According to ωB97X-D3(BJ), an intermediate of the gas-phase ligand exchange NiCp2 + AlH3 → NiHCp + AlH2Cp (spin triplet, original bonds retained alongside the new ones) has a Ni–C separation for the bond that undergoes scission in the reaction of 2.21 angstrom, a Ni-C Mayer bond order (bond broken by the reaction) of 0.80, an Al–H separation for the bond that undergoes scission in the reaction of 1.68 angstrom, an Al-H Mayer bond order (bond broken by the reaction) of 0.54, a Ni-H internuclear distance for the bond formed in going from reactants to products of 1.65 angstrom and a Ni-H Mayer bond order (bond formed by the reaction) of 0.46.